First-principles data

tetragonal CuAg$_{4}$In in P4/mmm by DFT (r2SCAN) → plasma frequency 8.12 eV, rms Fermi velocity 12.3 ×10⁵ m/s, resistivity times mean free path 9.58 ×10⁻¹⁶ Ω m², lowest plasma frequency 7.77 eV, highest plasma frequency 8.29 eV, resistivity times mean free path along best axis 9.03 ×10⁻¹⁶ Ω m²